First-principles data

At the r2SCAN meta-GGA level, an Ag-on-Al substitution (Ag_Al) in InAl3P4 (indium aluminum phosphide) (P-43m) (chemically ordered alloy) shows a silver Bader net charge at a total defect charge of +1 of 0.21 e and a silver Bader net charge at a total defect charge of -2 of 0.13 e.

According to r2SCAN meta-GGA, Ag on In's site in ZnInGaO4 (R3m) has a silver Bader net charge at a total defect charge of +2 of 1.51 e, a silver Bader net charge at a total defect charge of +1 of 1.37 e, a silver Bader net charge at a total defect charge of 0 of 1.21 e, a silver Bader net charge at a total defect charge of -1 of 0.98 e and a silver Bader net charge at a total defect charge of -2 of 0.60 e.

At the r2SCAN meta-GGA level, Ag on Zn's site in wurtzite ZnO (P63mc) shows a silver Bader net charge at a total defect charge of -1 of 0.54 e.

At the r2SCAN+rVV10 level, Ag on In's site in zinc-blende InP (F-43m) shows a silver Bader net charge at a total defect charge of -2 of 0.13 e.

According to r2SCAN meta-GGA, a substitutional Ag atom (Ag_Ge) in Ge has a silver Bader net charge at a total defect charge of +1 of -0.19 e, a silver Bader net charge at a total defect charge of 0 of -0.23 e, a silver Bader net charge at a total defect charge of -1 of -0.29 e and a silver Bader net charge at a total defect charge of -2 of -0.31 e.

At the r2SCAN meta-GGA level, interstitial Ag (Ag_i) in hexagonal La2O3 (P-3m1) shows a silver Bader net charge at a total defect charge of +3 of 0.88 e, a silver Bader net charge at a total defect charge of +2 of 0.74 e, a silver Bader net charge at a total defect charge of +1 of 0.54 e and a silver Bader net charge at a total defect charge of -1 of -0.37 e.

According to r2SCAN meta-GGA, an Ag-on-Ga substitution (Ag_Ga) in GaAs (gallium arsenide) has a silver Bader net charge at a total defect charge of -1 of 0.06 e and a silver Bader net charge at a total defect charge of -2 of 0.03 e.

At the r2SCAN+rVV10 level, an Ag-on-W substitution (Ag_W) in 2H-WS2 (remark: this charge state isn't settled) shows a silver Bader net charge at a total defect charge of +1 of 0.45 e, a silver Bader net charge at a total defect charge of 0 of 0.49 e and a silver Bader net charge at a total defect charge of -1 of 0.42 e.

According to r2SCAN+rVV10, interstitial Ag (Ag_i) in InAs (indium arsenide) has a silver Bader net charge at a total defect charge of +1 of 0.12 e.

At the r2SCAN meta-GGA level, an Ag-on-Al substitution (Ag_Al) in AlAs (aluminum arsenide) shows a silver Bader net charge at a total defect charge of 0 of 0.12 e and a silver Bader net charge at a total defect charge of -2 of 0.05 e.

According to r2SCAN meta-GGA, interstitial Ag in wurtzite GaN (P63mc) has a silver Bader net charge at a total defect charge of +1 of 0.35 e.

According to r2SCAN meta-GGA, an Ag-on-Ti substitution (Ag_Ti) in rutile TiO2 (P42/mnm) has a silver Bader net charge at a total defect charge of +1 of 1.64 e, a silver Bader net charge at a total defect charge of 0 of 1.51 e, a silver Bader net charge at a total defect charge of -2 of 1.15 e and a silver Bader net charge at a total defect charge of -3 of 0.87 e.

According to r2SCAN meta-GGA, an Ag-on-Si substitution (Ag_Si) in GeSi3 (P-4m2) (ordered alloy, 2g site coordinated by 2 Si and 2 Ge, mean distance 2.38 Å) (remark: this charge state isn't settled; may be far off, from a poor partition) has a silver Bader net charge at a total defect charge of +1 of -0.29 e.

According to r2SCAN meta-GGA, an Ag-on-Ga substitution (Ag_Ga) in CuAu-I GaAlAs2 (chemically ordered alloy) has a silver Bader net charge at a total defect charge of 0 of 0.12 e, a silver Bader net charge at a total defect charge of -1 of 0.09 e and a silver Bader net charge at a total defect charge of -2 of 0.06 e.

At the r2SCAN meta-GGA level, Ag on Zn's site in zinc-blende ZnSe (F-43m) shows a silver Bader net charge at a total defect charge of -1 of 0.28 e.